Computed values

Formula & Symmetry & System & Theory & Remark & Result & measured \\
\hline
rubidium rhodium fluoride (Rb$_{2}$RhF$_{6}$) & #164 & (11$\bar{2}$0) facet, 11.8 Å thick film & WC & - & net magnetization 0.11 μB/atom & - \\
MgFeBi2O6 & R3 & Sn substituting for Bi (site 2 of 2), 1 in 8 & r2SCAN+rVV10 & doubtful: it includes the strain energy of another functional's geometry & energy of substitution -1.83 eV & - \\
cadmium telluride (CdTe) & #62 & (001) facet, 7.7 Å thick film & DFT-LDA & doubtful: it includes the strain energy of another functional's geometry & surface energy σ 0.14 J/m^2 & - \\
cesium rhodium oxide (Cs$_{4}$RhO$_{4}$) & #12 & (010) facet, 13.2 Å thick film & GGA-PBEsol & - & largest on-site spin moment 1.332 Bohr magnetons & - \\
ordered MoS$_{0.5}$Se$_{0.5}$Te & Cm & isolated sheet, 2-layer stack & PET-MAD-S 1.6+D3(BJ) (machine-learned potential) & - & cleaving energy 0.48 J/m^2 & - \\
ruthenium oxide (RuO$_{2}$) & #136 & Re substituting for Ru (Re$_\text{Ru}$), sublattice concentration 1/8 & GGA-PBEsol & - & D(E) averaged from about 0.4 eV below to about 0.4 eV above E$_{F}$ 0.680 states/eV per atom; DOS spin polarization near E$_{F}$ 0.10 %; net spin magnetisation per cell 0.570 Bohr magnetons; largest on-site spin moment 0.375 Bohr magnetons & - \\
Ca-Au-Ga compound Ca$_{2}$AuGa & #123 & - & HSE & - & D(E) averaged from about 0.4 eV below to about 0.4 eV above E$_{F}$ 0.472 states/eV per atom & - \\
CuAu-ordered InCuS$_{2}$ & - & Te substituting for In (Te$_\text{In}$), sublattice concentration 1/8 & r²SCAN & - & net spin magnetisation per cell 1 Bohr magnetons; largest on-site spin moment 0.224 Bohr magnetons & - \\
NiAu4Zn3 & P4/mmm & neutral Au vacancy (next to 6 Au and 8 Zn), 32-atom cell, from the pure elements & r²SCAN & - & energy of formation 0.56 eV & - \\
yttrium boride (YB$_{6}$) & #221 & Na substituting for Y (Na$_\text{Y}$), sublattice concentration 1/8 & GGA-PBEsol & - & unit-cell parameter a 4.083 angstrom; mean dopant–neighbour distance over the 24 closest atoms 3.004 angstrom; relative change in volume per atom 0.542 % & - \\
K2NH5 & Cm & - & GGA-PBEsol & doubtful & hole effective mass m$_{h}$* harmonically averaged over directions 3.973 mₑ & - \\
Hg$_{4}$MgSeTe$_{4}$(010) surface & #44 & 9.1 Å thick film & mBEEF & doubtful: the cells may differ in a second way, such as a distortion that only some of them made, so their differences needn't come from the stated change & ionization energy 5.42 eV & - \\
Sr-Au-Sn compound SrAu$_{3}$Sn$_{2}$ & #12 & (110) facet, 9.2 Å thick film & r²SCAN & - & E$_{vac}$ − E$_{F}$ 3.57 eV & - \\
W-Co compound W$_{7}$Co$_{6}$ & #166 & (10$\bar{1}$1) facet, 12.2 Å thick film & vdW-DF3-opt1 & - & E$_{vac}$ − E$_{F}$ 4.80 eV & - \\
GeS & - & In substituting for Ge (In$_\text{Ge}$) in a sheet, sublattice concentration 1/16 & HSE & doubtful & EA 4.89 eV & - \\
NiSiP$_{2}$(11$\bar{2}$0) surface & #156 & 8.6 Å thick film & HSE & doubtful: it includes the strain energy of another functional's geometry & surface energy σ 0.89 J/m^2 & - \\
Bi5Se8 & F-43m & (001) surface, 17.9 Å film & HISS & - & E$_{vac}$ − E$_{F}$ 5.50 eV & - \\
LaCu2Zn4 & I4/mmm & (101) surface, 8.0 Å film & HSE & - & calculated energy gap 0.00 eV & - \\
Sr-Rh-Zn compound Sr$_{2}$Rh$_{5}$Zn$_{5}$ & #47 & - & r²SCAN & - & D(E) averaged from about 0.4 eV below to about 0.4 eV above E$_{F}$ 0.560 states/eV per atom & - \\
Pd-Al compound PdAl$_{2}$ & #225 & - & SOGGA & doubtful & D(E) averaged from about 0.4 eV below to about 0.4 eV above E$_{F}$ 0.343 states/eV per atom & - \\
Ti-Co-Al compound TiCo$_{2}$Al$_{2}$ & #107 & - & r²SCAN & - & formation enthalpy -0.44 eV per atom & - \\
A15 NiV$_{3}$ & - & Bi substituting for Ni (Bi$_\text{Ni}$), sublattice concentration 1/8 & DFT-LDA & - & D(E) averaged from about 0.4 eV below to about 0.4 eV above E$_{F}$ 1.339 states/eV per atom & - \\
MgCaGe$_{4}$O$_{10}$ & #26 & - & SevenNet-0 (machine-learned potential) & - & CaGe$_{2}$O$_{5}$–MgGe$_{2}$O$_{5}$ mixing energy (Pbam endmembers as reference) 6.532 meV/atom & - \\
cobalt palladium zinc oxide (CoPdZnO$_{4}$) & #74 & Cd substituting for Zn (Cd$_\text{Zn}$), sublattice concentration 1/4 & r²SCAN & - & unit-cell parameter a 5.768 angstrom; b lattice parameter 5.874 angstrom; unit-cell edge length c 8.871 angstrom; mean dopant–neighbour distance over the 4 closest atoms 2.132 angstrom; relative change in volume per atom 2.627 % & - \\
Ni2SnSb & P-6m2 & (11-20) surface, 5.9 Å film & vdW-DF & - & E$_{vac}$ − E$_{F}$ 4.28 eV & - \\
Zr$_{2}$BTe(11$\bar{2}$0) surface & #194 & 9.0 Å thick film & DFT-LDA & doubtful: it includes the strain energy of another functional's geometry & surface energy σ 2.06 J/m^2 & - \\
Pd-Au-Cu compound Pd$_{2}$Au$_{3}$Cu & #12 & - & r²SCAN & - & D(E) averaged from about 0.4 eV below to about 0.4 eV above E$_{F}$ 0.411 states/eV per atom & - \\
SnSi2Ge3 & Pmm2 & Al substituting for Sn (site 2 of 2), 1 in 8 & r²SCAN & - & energy of substitution -0.05 eV & - \\
Ga$_{6}$PAs$_{5}$(010) surface & #8 & 6.0 Å thick film & GGA-PBEsol & - & EA 4.90 eV & - \\
TlAsTe$_{2}$(11$\bar{2}$0) surface & #160 & 8.3 Å thick film & BEEF-vdW & - & calculated energy gap 0.91 eV & bulk TlAsTe2 (amorphous): optical gap 0.62 eV (300 K) \\
BaZnGe & P63/mmc & (11-20) surface, 8.8 Å film & MS-B86bl & - & EA 2.62 eV & - \\
molybdenum rhenium sulfide (Mo$_{3}$Re$_{2}$S$_{10}$) & #8 & isolated sheet, 1 ML & HSE06+D3(BJ) & - & EA 4.21 eV & - \\